| compound | symmetry | system | theory | remark | result | experiment |
|---|---|---|---|---|---|---|
| ordered Cd₀.₂Hg₀.₈S | P3m1, no. 156 | - | Stillinger-Weber (force field) | without LO-TO splitting | maximum zone-center phonon frequency (no LO-TO splitting) 369 cm⁻¹ | - |
| open-framework Si (Si24) | Cmcm | -2.25% biaxial strain in the (001) plane, other dimensions held | HSE06 | - | calculated band gap 0.97 eV | unstrained Si (open-framework Si24, Cmcm): band gap 1.3 eV (quasidirect) |
| Ge₂Si₂WZr | Amm2, no. 38 | - | PET-OMAD-S (machine-learned potential) | - | shear modulus (VRH average) 94.23 GPa; Young's modulus (Voigt–Reuss–Hill average) 235.2 GPa; polycrystalline Poisson's ratio ν (Hill average) 0.248; polycrystalline P-wave velocity 5.733 km/s; transverse wave speed c_T in a polycrystalline solid 3.318 km/s; elastic-constant Debye temperature T_D 440.6 K | - |
| Fe₂MnPd₄Pt₅ | Pmm2, no. 25 | uniaxially strained by -1% along [010] | PBE | - | net magnetization 1.10 μB per atom | - |